Q: What does LDA (SIESTA, on a learned potential's structure, single-ζ) give for a Σ5(310) grain boundary in Rh with its tight atom taken out?
A: The grain boundary specific resistivity is 0.6648 fΩ m².

Q: What does PET-MAD (a learned potential) give for a Σ5(210) grain boundary in Cu with O in hole 1 and O in hole 2?
A: The energy of segregation per defect is -1.14 eV, the specific grain-boundary energy is -1.58 J m-2 and the grain boundary expansion is 2.05 Å.